First-principles data

DFT-r2SCAN run on MgNiIr4Ga2 in P4/mmm finished: small-sphere absorption in water over the 400–700 nm range = 13 μm²/μm³, small-sphere absorption in water over the 700–1350 nm range = 4.7 μm²/μm³
DFT-r2SCAN run on SnAl2Ru3 in #123 finished: small-sphere absorption in water over the 400–700 nm range = 14 μm²/μm³, small-sphere absorption in water over the 700–1350 nm range = 14 μm²/μm³
DFT-r2SCAN run on ZnCu2Zr2 in #127 finished: small-sphere absorption in water over the 400–700 nm range = 15 μm²/μm³, small-sphere absorption in water over the 700–1350 nm range = 5.0 μm²/μm³
DFT-r2SCAN run on In6CuBa in #123 finished: small-sphere absorption in water over the 400–700 nm range = 12 μm²/μm³, small-sphere absorption in water over the 700–1350 nm range = 4.5 μm²/μm³
DFT-r2SCAN run on Ni2MgY3 in #123 finished: small-sphere absorption in water over the 400–700 nm range = 23 μm²/μm³, small-sphere absorption in water over the 700–1350 nm range = 8.7 μm²/μm³
DFT-r2SCAN run on AgCa2Ge in #225 finished: small-sphere absorption in water over the 400–700 nm range = 20 μm²/μm³, small-sphere absorption in water over the 700–1350 nm range = 6.9 μm²/μm³
DFT-r2SCAN run on NiTi4N2 in #63 finished: small-sphere absorption in water over the 400–700 nm range = 14 μm²/μm³, small-sphere absorption in water over the 700–1350 nm range = 5.2 μm²/μm³
DFT-r2SCAN run on AlNi2La2 in #15 finished: small-sphere absorption in water over the 400–700 nm range = 14 μm²/μm³, small-sphere absorption in water over the 700–1350 nm range = 4.4 μm²/μm³
DFT-r2SCAN run on TmOs2 in P63/mmc finished: small-sphere absorption in water over the 400–700 nm range = 11 μm²/μm³, small-sphere absorption in water over the 700–1350 nm range = 3.8 μm²/μm³
DFT-r2SCAN run on ordered AgIn0.5Ga0.5 in #166 finished: small-sphere absorption in water over the 400–700 nm range = 7.7 μm²/μm³, small-sphere absorption in water over the 700–1350 nm range = 2.6 μm²/μm³
DFT-r2SCAN run on NiGeTe in #14 finished: small-sphere absorption in water over the 400–700 nm range = 9.6 μm²/μm³, small-sphere absorption in water over the 700–1350 nm range = 3.2 μm²/μm³
DFT-r2SCAN run on Ni5HfSb in #123 finished: small-sphere absorption in water over the 400–700 nm range = 13 μm²/μm³, small-sphere absorption in water over the 700–1350 nm range = 3.1 μm²/μm³